Calculated properties

With DFT-HSE06, we obtain for triclinic LiAg2PbF8 (space group P1) a sizes of the largest moments within atomic spheres (Ag) of 0.57 μB and a sizes of the largest moments within atomic spheres (F) of 0.15 μB.
With DFT-HSE06, we obtain for rhombohedral NiGaF6 (space group R-3) a sizes of the largest moments within atomic spheres (Ni) of 2.32 μB.
With DFT-HSE06, we obtain for rhombohedral CoSi(BO3)2 (space group R-3) a sizes of the largest moments within atomic spheres (Co) of 2.67 μB.
Calculations on cubic EuCrF6 (space group Fm-3m) with DFT-HSE06 yield a sizes of the largest moments within atomic spheres (Eu) of 5.85 μB and a sizes of the largest moments within atomic spheres (Cr) of 2.42 μB.
With DFT-HSE06, we obtain for monoclinic Cs2Mo3O(PO4)(P2O7)2 (space group P2_1/m) a sizes of the largest moments within atomic spheres (Mo) of 1.69 μB and a sizes of the largest moments within atomic spheres (O) of 0.24 μB.
Calculations on Ca2Cu3O5 (space group Immm) with DFT-HSE06 yield a sizes of the largest moments within atomic spheres (Cu) of 0.70 μB.
With DFT-HSE06, we obtain for Mn2ZrF8 (space group C2/m) a sizes of the largest moments within atomic spheres (Mn) of 4.26 μB.
Calculations on Mn2FeI6 (space group C2/m) with DFT-HSE06 yield a sizes of the largest moments within atomic spheres (Mn) of 4.61 μB and a sizes of the largest moments within atomic spheres (Fe) of 3.66 μB.
With DFT-HSE06, we obtain for rhombohedral Rb6SnF12 (space group R-3) a sizes of the largest moments within atomic spheres (F) of 0.34 μB.
Calculations on monoclinic (NH4)3Fe(PO3F)2F2 (space group P2_1/m) with DFT-HSE06 yield a sizes of the largest moments within atomic spheres (Fe) of 4.07 μB and a sizes of the largest moments within atomic spheres (F) of 0.13 μB.
Calculations on CuB2S4O16 (space group P-1) with DFT-HSE06 yield a sizes of the largest moments within atomic spheres (Cu) of 0.81 μB.
Calculations on orthorhombic Li4CoF7 (space group Imm2) with DFT-HSE06 yield a sizes of the largest moments within atomic spheres (Co) of 3.25 μB.
Calculations on triclinic KFeAs2O7 (space group P-1) with DFT-HSE06 yield a sizes of the largest moments within atomic spheres (Fe) of 4.11 μB.
Calculations on orthorhombic CoPd2Te2 (space group Ibam) with DFT-HSE06 yield a sizes of the largest moments within atomic spheres (Co) of 1.70 μB.
With DFT-HSE06, we obtain for tetragonal Ca2NiAuN (space group P4/mmm) a sizes of the largest moments within atomic spheres (Ni) of 0.71 μB and a sizes of the largest moments within atomic spheres (N) of 0.25 μB.
Calculations on C16H18CuO10 (space group P-1) with DFT-HSE06 yield a sizes of the largest moments within atomic spheres (Cu) of 0.76 μB.
Calculations on orthorhombic BaF3 (space group Pmmn) with DFT-HSE06 yield a sizes of the largest moments within atomic spheres (F) of 0.47 μB.
Calculations on monoclinic CsAgBiBr6 (space group C2) with DFT-HSE06 yield a sizes of the largest moments within atomic spheres (Ag) of 0.34 μB and a sizes of the largest moments within atomic spheres (Br) of 0.13 μB.
With DFT-HSE06, we obtain for K2Fe2O(AsO4)2 (space group Pnma) a sizes of the largest moments within atomic spheres (Fe) of 3.99 μB and a sizes of the largest moments within atomic spheres (O) of 0.14 μB.
Calculations on trigonal RbBaMoF6 (space group P-31c) with DFT-HSE06 yield a sizes of the largest moments within atomic spheres (Mo) of 1.75 μB.
With DFT-HSE06, we obtain for triclinic RbKFeBr4 (space group P-1) a sizes of the largest moments within atomic spheres (Fe) of 3.53 μB.
Calculations on monoclinic CoO2 (space group C2/m) with DFT-HSE06 yield a sizes of the largest moments within atomic spheres (Co) of 1.03 μB.
With DFT-HSE06, we obtain for monoclinic CsFeTi2O6 (space group C2/c) a sizes of the largest moments within atomic spheres (Fe) of 3.79 μB and a sizes of the largest moments within atomic spheres (O) of 0.13 μB.
With DFT-HSE06, we obtain for triclinic Cu3(TeO3)Cl3 (space group P-1) a sizes of the largest moments within atomic spheres (Cu) of 0.73 μB.
With DFT-HSE06, we obtain for monoclinic Ba2CuTeO6 (space group C2/m) a sizes of the largest moments within atomic spheres (Cu) of 0.74 μB.
With DFT-HSE06, we obtain for monoclinic RbAgMnCl4 (space group P2_1/m) a sizes of the largest moments within atomic spheres (Mn) of 4.31 μB.
Calculations on monoclinic RbLaCuO3 (space group C2/m) with DFT-HSE06 yield a sizes of the largest moments within atomic spheres (Cu) of 0.63 μB.
Calculations on C32H28CuN4O8 (space group P-1) with DFT-HSE06 yield a sizes of the largest moments within atomic spheres (Cu) of 0.73 μB.
Calculations on triclinic Cs2V2O(PO4)2 (space group P-1) with DFT-HSE06 yield a sizes of the largest moments within atomic spheres (V) of 1.41 μB.
With DFT-HSE06, we obtain for monoclinic Sr2CaSbO6 (space group P2_1/c) a sizes of the largest moments within atomic spheres (O) of 0.24 μB.
With DFT-HSE06, we obtain for hexagonal ordered Ta0.25Nb0.75Te2 (space group P-6m2) a sizes of the largest moments within atomic spheres (Nb) of 0.68 μB and a sizes of the largest moments within atomic spheres (Ta) of 0.42 μB.
With DFT-HSE06, we obtain for monoclinic Cu4PtO5 (space group P2/m) a sizes of the largest moments within atomic spheres (Cu) of 0.72 μB and a sizes of the largest moments within atomic spheres (O) of 0.15 μB.